hexagonal CuNi₅(112̄0) surface (P6̄m2), 3.7-Å-thick slab
functional: PBEsol+DMFT
calculated energy gap: 0.00 eV